DFT results

Formula	Symmetry	Theory	Result
Sc2NiPt3Si4	P-4m2	DFT-r2SCAN	modulus of the nickel nuclear quadrupole coupling e²Qq/h 14.0 MHz; highest NQR transition frequency for Ni 7.02 MHz
BaSrMnCu2As2O2	I4mm	DFT-r2SCAN	modulus of the oxygen nuclear quadrupole coupling e²Qq/h 4.37 MHz; highest NQR transition frequency for O 1.25 MHz
Zr3Rh2PdZn3	P-62m	DFT-r2SCAN	modulus of the zinc nuclear quadrupole coupling e²Qq/h 4.70 MHz; highest NQR transition frequency for Zn 1.26 MHz
Mn2Pd5Sb	Pbam	DFT-r2SCAN	modulus of the antimony nuclear quadrupole coupling e²Qq/h 54.9 MHz; highest NQR transition frequency for Sb 16.5 MHz
ZrAgZnIn	Pmmm	DFT-r2SCAN	modulus of the indium nuclear quadrupole coupling e²Qq/h 287 MHz; highest NQR transition frequency for In 47.8 MHz
Ti6AlGe	P-6m2	DFT-r2SCAN	modulus of the germanium nuclear quadrupole coupling e²Qq/h 9.58 MHz; highest NQR transition frequency for Ge 1.60 MHz
KNbF6	P4_2/mcm	DFT-r2SCAN	modulus of the niobium nuclear quadrupole coupling e²Qq/h 12.6 MHz; highest NQR transition frequency for Nb 2.02 MHz
RbLiNbF6	P-31c	DFT-r2SCAN	modulus of the lithium nuclear quadrupole coupling e²Qq/h 0.013 MHz; highest NQR transition frequency for Li 0.007 MHz; Vzz(Nb) -14.3 ×10²¹ V/m²; quadrupole asymmetry parameter for niobium 0.00; modulus of the niobium nuclear quadrupole coupling e²Qq/h 111 MHz; highest NQR transition frequency for Nb 18.5 MHz
Sc3CuIn2	P4/mmm	DFT-r2SCAN	modulus of the indium nuclear quadrupole coupling e²Qq/h 174 MHz; highest NQR transition frequency for In 29.0 MHz
Cs2TeI2Br4	I4/mmm	r2SCAN+rVV10	modulus of the bromine nuclear quadrupole coupling e²Qq/h 278 MHz; highest NQR transition frequency for Br 139 MHz
NaPb2InCl6	R3	r2SCAN+rVV10	modulus of the indium nuclear quadrupole coupling e²Qq/h 22.4 MHz; highest NQR transition frequency for In 3.74 MHz
Sr3LaY3Te8	R-3m	r2SCAN+rVV10	modulus of the lanthanum nuclear quadrupole coupling e²Qq/h 2.16 MHz; highest NQR transition frequency for La 0.462 MHz; Vzz(Y) 1.49 ×10²¹ V/m²; quadrupole asymmetry parameter for yttrium 0.93
CsTiSe2S	P-1	r2SCAN+rVV10	modulus of the titanium nuclear quadrupole coupling e²Qq/h 11.4 MHz; highest NQR transition frequency for Ti 2.18 MHz; Vzz(S) 1.54 ×10²¹ V/m²; quadrupole asymmetry parameter for sulfur 0.80; modulus of the sulfur nuclear quadrupole coupling e²Qq/h 2.58 MHz; highest NQR transition frequency for S 1.42 MHz
MnV3S8	P6_3mc	DFT-r2SCAN	modulus of the vanadium nuclear quadrupole coupling e²Qq/h 3.85 MHz; highest NQR transition frequency for V 0.819 MHz
ScCoSi2	Cmcm	DFT-r2SCAN	modulus of the cobalt nuclear quadrupole coupling e²Qq/h 45.7 MHz; highest NQR transition frequency for Co 9.14 MHz; Vzz(Si) 3.76 ×10²¹ V/m²; quadrupole asymmetry parameter for silicon 0.16
LiBaPd2Ge2	P-3m1	DFT-r2SCAN	modulus of the barium nuclear quadrupole coupling e²Qq/h 28.8 MHz; highest NQR transition frequency for Ba 14.4 MHz; Vzz(Pd) 2.64 ×10²¹ V/m²; quadrupole asymmetry parameter for palladium 0.00; modulus of the palladium nuclear quadrupole coupling e²Qq/h 42.2 MHz; highest NQR transition frequency for Pd 12.7 MHz
Mg2ScTaN4	P2/m	DFT-r2SCAN	modulus of the tantalum nuclear quadrupole coupling e²Qq/h 1439 MHz; highest NQR transition frequency for Ta 307 MHz
Cu2SbTe2	P6_3/mmc	r2SCAN+rVV10	modulus of the antimony nuclear quadrupole coupling e²Qq/h 251 MHz; highest NQR transition frequency for Sb 75.2 MHz; Vzz(Te) 9.78 ×10²¹ V/m²; quadrupole asymmetry parameter for tellurium 0.00
Na2Bi(AsO4)(CO3)	P2_1/m	DFT-r2SCAN	modulus of the arsenic nuclear quadrupole coupling e²Qq/h 40.2 MHz; highest NQR transition frequency for As 21.6 MHz
KNiVO4·H2O	Pmn21	r2SCAN+U	modulus of the nickel nuclear quadrupole coupling e²Qq/h 5.45 MHz; highest NQR transition frequency for Ni 2.78 MHz; Vzz(V) -1.91 ×10²¹ V/m²; quadrupole asymmetry parameter for vanadium 0.59; modulus of the vanadium nuclear quadrupole coupling e²Qq/h 2.40 MHz; highest NQR transition frequency for V 0.495 MHz
Ti4Pd2Zn	R-3m	DFT-r2SCAN	modulus of the zinc nuclear quadrupole coupling e²Qq/h 0.706 MHz; highest NQR transition frequency for Zn 0.212 MHz
Ba2TiGe2O8	P4bm	DFT-r2SCAN	modulus of the titanium nuclear quadrupole coupling e²Qq/h 5.84 MHz; highest NQR transition frequency for Ti 1.25 MHz; Vzz(Ge) -8.48 ×10²¹ V/m²; quadrupole asymmetry parameter for germanium 0.90; modulus of the germanium nuclear quadrupole coupling e²Qq/h 40.2 MHz; highest NQR transition frequency for Ge 6.24 MHz
BaNiTeO6	P312	r2SCAN+U	modulus of the oxygen nuclear quadrupole coupling e²Qq/h 7.43 MHz; highest NQR transition frequency for O 2.06 MHz
AlSBr	C2/m	r2SCAN+rVV10	modulus of the sulfur nuclear quadrupole coupling e²Qq/h 6.39 MHz; highest NQR transition frequency for S 3.62 MHz; Vzz(Br) 31.6 ×10²¹ V/m²; quadrupole asymmetry parameter for bromine 0.20; modulus of the bromine nuclear quadrupole coupling e²Qq/h 236 MHz; highest NQR transition frequency for Br 119 MHz
Mn3BrCl7	P3m1	r2SCAN+U+rVV10	modulus of the bromine nuclear quadrupole coupling e²Qq/h 21.3 MHz; highest NQR transition frequency for Br 10.7 MHz
CaMnN3	Cmcm	DFT-r2SCAN	modulus of the manganese nuclear quadrupole coupling e²Qq/h 8.91 MHz; highest NQR transition frequency for Mn 2.42 MHz
ZrTaZn6	P4/mmm	DFT-r2SCAN	modulus of the tantalum nuclear quadrupole coupling e²Qq/h 658 MHz; highest NQR transition frequency for Ta 141 MHz
CaLaFeTaO6	Pc	r2SCAN+U	modulus of the tantalum nuclear quadrupole coupling e²Qq/h 387 MHz; highest NQR transition frequency for Ta 75.0 MHz
Hf2V2Ru	I4/mmm	DFT-r2SCAN	modulus of the vanadium nuclear quadrupole coupling e²Qq/h 2.74 MHz; highest NQR transition frequency for V 0.574 MHz; Vzz(Ru) -2.43 ×10²¹ V/m²; quadrupole asymmetry parameter for ruthenium 0.31; modulus of the ruthenium nuclear quadrupole coupling e²Qq/h 27.0 MHz; highest NQR transition frequency for Ru 7.95 MHz
La4InAl	C2/m	DFT-r2SCAN	modulus of the aluminum nuclear quadrupole coupling e²Qq/h 7.13 MHz; highest NQR transition frequency for Al 2.10 MHz
HfTi2Au6	C2/m	DFT-r2SCAN	modulus of the titanium nuclear quadrupole coupling e²Qq/h 8.63 MHz; highest NQR transition frequency for Ti 1.74 MHz
CaRu2GeSi	I4mm	DFT-r2SCAN	modulus of the ruthenium nuclear quadrupole coupling e²Qq/h 92.7 MHz; highest NQR transition frequency for Ru 27.5 MHz; Vzz(Ge) 5.29 ×10²¹ V/m²; quadrupole asymmetry parameter for germanium 0.00; modulus of the germanium nuclear quadrupole coupling e²Qq/h 25.1 MHz; highest NQR transition frequency for Ge 4.18 MHz